Calculations on ordered SnSe0.5S1.5 (Cm) with HSE06+SOC yield a n_i(900 K) of 3.9e+15 cm⁻³.